Simulation summary

| Formula | Symmetry | Method | Result |
|---|---|---|---|
| BaCaLa2Pt | P4/mmm | DFT (r2SCAN) | d_NN(La–Pt) 2.89 Å; d_NN(Ca–Pt) 2.99 Å; d_NN(Ba–Ca) 4.08 Å |
| Y5Pd4In | P4/mmm | DFT (r2SCAN) | d_NN(Y–Pd) 3.01 Å; d_NN(Y–In) 3.27 Å |
| BaPdGa4 | Pmma | DFT (r2SCAN) | d_NN(Pd–Ga) 2.40 Å; d_NN(Ba–Pd) 3.39 Å |
| CaLa3Ag2 | Pmc21 | DFT (r2SCAN) | d_NN(La–Ag) 3.08 Å; d_NN(Ca–Ag) 3.14 Å |
| Sr2CaSi2 | P4/mbm | DFT (r2SCAN) | minimum Si–Si interatomic distance 2.40 Å; d_NN(Ca–Si) 3.22 Å; d_NN(Sr–Si) 3.31 Å |
| rhombohedral CuK₃Te₂ | R3̄c | r²SCAN+rVV10 | d_NN(Cu–Te) 2.42 Å; d_NN(K–Te) 3.47 Å |
| orthorhombic Al₃Ga₈Y₃ | Immm | DFT (r2SCAN) | minimum Ga–Ga interatomic distance 2.50 Å; d_NN(Ga–Al) 2.62 Å; d_NN(Y–Ga) 3.06 Å |
| orthorhombic Au₅Ca₂Si₃ | Cmc2₁ | DFT (r2SCAN) | d_NN(Au–Si) 2.42 Å; d_NN(Ca–Au) 2.97 Å; d_NN(Ca–Si) 3.04 Å |
| BaNiSn3 | I4mm | DFT (r2SCAN) | d_NN(Ni–Sn) 2.55 Å; d_NN(Ba–Sn) 3.51 Å |
| triclinic C₂₀H₁₃ClO₃ | P1̄ | r²SCAN+rVV10 | d_NN(C–H) 1.08 Å; d_NN(C–O) 1.21 Å; minimum C–C interatomic distance 1.39 Å; d_NN(C–Cl) 1.73 Å |
| MgTcBr6 | P-31m | r²SCAN+rVV10 | d_NN(Tc–Br) 2.52 Å; d_NN(Mg–Br) 2.65 Å |
| monoclinic Nb₂Cu₃K₃S₈ | C2/c | r²SCAN+rVV10 | d_NN(Nb–S) 2.27 Å; d_NN(Cu–S) 2.31 Å; d_NN(K–S) 3.16 Å |
| K4MnS4 | P42/nmc | r²SCAN+rVV10 | d_NN(Mn–S) 2.19 Å; d_NN(K–S) 3.20 Å |
| monoclinic Ru₃MgLa₂Sr₂O₁₂ | P2₁/c | DFT (r2SCAN) | d_NN(Ru–O) 1.96 Å; d_NN(Mg–O) 2.01 Å; d_NN(La–O) 2.31 Å; d_NN(Sr–O) 2.47 Å |
| Ba2La4Sb3O2 | I4/mmm | r²SCAN+rVV10 | d_NN(La–O) 2.51 Å; d_NN(Ba–O) 2.75 Å; d_NN(La–Sb) 3.28 Å |
| monoclinic Zn₄Mg₂Sr₃ | C2/m | DFT (r2SCAN) | minimum Zn–Zn interatomic distance 2.68 Å; d_NN(Mg–Zn) 2.86 Å; d_NN(Sr–Zn) 3.09 Å |
| orthorhombic NiSbSe | Pmn2₁ | DFT (r2SCAN) | d_NN(Ni–Se) 2.44 Å; d_NN(Ni–Sb) 2.54 Å |
| monoclinic Fe₅Hf₃P₄ | Pm | DFT (r2SCAN) | d_NN(Fe–P) 2.20 Å; d_NN(Hf–P) 2.60 Å |
| Rb2CuCrSe4 | Fddd | r²SCAN+rVV10 | d_NN(Cr–Se) 2.28 Å; d_NN(Cu–Se) 2.39 Å; d_NN(Rb–Se) 3.45 Å |
| CaSn7 | Fm-3m | DFT (r2SCAN) | d_NN(Ca–Sn) 3.37 Å; minimum Sn–Sn interatomic distance 3.37 Å |
| cubic potassium trithioantimonate(III) | P2₁3 | r²SCAN+rVV10 | d_NN(Sb–S) 2.44 Å; d_NN(K–S) 3.12 Å |
| K2SmMoO4(PO4) | Ibca | DFT (r2SCAN) | d_NN(P–O) 1.53 Å; d_NN(Mo–O) 1.75 Å; d_NN(Sm–O) 2.34 Å; d_NN(K–O) 2.68 Å |
| trigonal PbKSbBr₆ | P3̄1c | r²SCAN+rVV10 | d_NN(Sb–Br) 2.82 Å; d_NN(Pb–Br) 3.02 Å; d_NN(K–Br) 3.24 Å |
| orthorhombic MgAg₅S₄ | Immm | DFT (r2SCAN) | d_NN(Ag–S) 2.47 Å; d_NN(Mg–S) 2.58 Å |
| orthorhombic Pb₃RaSe₄ | Cmmm | r²SCAN+rVV10 | d_NN(Pb–Se) 3.06 Å; d_NN(Ra–Se) 3.25 Å |
| rhombohedral AlZn₂Au₄Ca | R3̄m | DFT (r2SCAN) | d_NN(Au–Al) 2.59 Å; d_NN(Au–Zn) 2.60 Å; d_NN(Ca–Au) 3.10 Å |
| TlNpVBr6 | P-31c | r²SCAN+U+rVV10 | d_NN(V–Br) 2.66 Å; d_NN(Np–Br) 2.89 Å; d_NN(Tl–Br) 3.25 Å |
| orthorhombic In₂Tl₂TeSe₃ | Fmm2 | r²SCAN+rVV10 | d_NN(In–Se) 2.62 Å; d_NN(In–Te) 2.80 Å; d_NN(Tl–Se) 3.47 Å |
| YTa2Ge2 | I4/mmm | DFT (r2SCAN) | minimum Ge–Ge interatomic distance 2.47 Å; d_NN(Ta–Ge) 2.67 Å; d_NN(Y–Ge) 3.10 Å |
| trigonal Zn₂Pt₂ZrSr | P3̄m1 | DFT (r2SCAN) | d_NN(Pt–Zn) 2.54 Å; d_NN(Zr–Pt) 2.88 Å; d_NN(Sr–Zn) 3.38 Å |
| hexagonal Pt₃NaB | P6/mmm | DFT (r2SCAN) | d_NN(Pt–B) 2.15 Å; minimum Na–Na interatomic distance 2.76 Å |
| Sc4GaSiN2 | P-6m2 | DFT (r2SCAN) | d_NN(Sc–N) 2.22 Å; d_NN(Sc–Si) 2.82 Å; d_NN(Sc–Ga) 2.94 Å |